DFT results

Formula & System & Theory & Remark & Result \\
\hline
wurtzite AlN with Ca on 8.33% of the cation sites and Si on 8.33% of the cation sites & (0001) film at +1% biaxial strain, one quasi-random Al40Ca4Si4N48 cell, single domain & LDA & the same calculation in r2SCAN+rVV10 missed its lab check & effective piezoelectric coefficient d33,f of a clamped film along the film normal 6.33 pm/V \\
ZnO (wurtzite), Mn content 8.33% of cation sites & unstressed, disorder represented by a single Zn44Mn4O48 quasirandom cell & r2SCAN+rVV10 & - & effective coordination number of zinc 4.0; mean bond length around Zn 1.968 angstrom; effective coordination number of manganese 4.0; mean bond length around Mn 2.031 angstrom; effective coordination number of oxygen 4.0; mean bond length around O 1.972 angstrom \\
Mo(CH2CHCH2)Cp(CO)2 adsorbed on Mo(110) precovered with 1.7 CH2CHCH2 per nm² & 1.75 nm² of surface per periodic cell & r2SCAN+rVV10//rev-vdW-DF2 & the same calculation in rev-vdW-DF2 missed its lab check on clean surfaces; an adsorbed state may be short-lived & adsorption energy ΔE_ads (exothermic negative) -5.30 eV \\
cubic GaSb & Mg(i) center, dopant-favourable growth limit, μ_Mg − μ_Mg(elemental) = -0.54 eV & r2SCAN+rVV10 with HSE06 band edges & an unsure finite-size correction; a lower state may be missing; not checked against measurements & formation energy E_f of the defect with charge +2 for a Fermi level at the top of the valence band 0.76 eV; formation energy ΔE_f with the Fermi level at the center of the bandgap 1.64 eV \\
gas-phase dissociation SiMe(OSiH3) → SiMe + SiH3O & - & B2GP-PLYP-D3(BJ)//ωB97X-D3(BJ) & not checked against measurements & bond cleavage energy at 0 K 5.44 eV \\
amorphous HfO2 with a surface OH concentration of 6.7 per nm² & reaction O-H* + SiMe3(NMe2) → O-SiMe3* + HNMe2 (first ligand exchange), cell cross-section 1.19 nm² parallel to the surface & HSE06-D3(BJ)//r2SCAN+rVV10 & not checked against measurements; one patch of a glass that a learned potential made & adsorption energy of the reactant before it reacts (negative values mean binding) -1.25 eV; reaction energy from separated reactants to separated products -0.88 eV; energy of the separated products relative to the separated reactants, at the best site found -1.08 eV; reaction energy excluding product desorption (separated reactants to adsorbed products) -1.58 eV; energy cost of desorbing the gaseous product from the surface 0.70 eV \\
zinc blende BP & H(P) center, neutral, H relaxed off-center, defect concentration 1 × 10²⁰ cm⁻³, 300 K, RTA & HSE06 (partly with r2SCAN force constants) + T-matrix and Boltzmann transport & the same calculation in r2SCAN missed its lab check; from a small supercell, whose images affect the defect strongly & frequency at which the cumulative κ_L reaches 50% of its total 2.9 THz; phonon mean-free-path threshold below which 50% of heat conduction occurs 800 nm \\
α-AlF3(01-12) (CN = 5 site) & reaction Al* + 3 F* + 2 HNMe2(g) → Al vacancy + AlF(NMe2)2(g) + 2 HF(g) at a top Al atom (originally bonded to 5 F), simulation cell with a 1.92 nm² cross-section parallel to the surface & r2SCAN+rVV10 & this method missed its lab check on which materials etch & overall reaction energy, normalised to the number of atoms removed 7.71 eV \\